Simulation summary

Crystal  Symmetry  Case  Method  Result
YVGe  #129  -  PBEsol+DMFT  maximum long-time d-shell magnetic moment in the paramagnetic phase 0.363 Bohr magnetons; largest instantaneous d-shell magnetic moment 1.948 Bohr magnetons; effective mass enhancement 1.151
Sc2TaNbGe2 (001)  #115  d_slab = 22.1 Å  DFT-r2SCAN  electronic density of states near the Fermi level (within about 0.2 eV) 0.832 states/eV per atom
Ni4Cu5  I4/mmm  -  DFT-r2SCAN  lattice parameter a 7.473 Å; unit cell dimension c 3.542 Å
orthorhombic MgSiN2  #33  Se-for-N substitution (site 2 of 2), dopant: Se, 6.25%  r2SCAN+D4  net magnetic moment of the simulation cell (spin only) 1 Bohr magnetons; largest local magnetic moment (spin contribution) 0.129 Bohr magnetons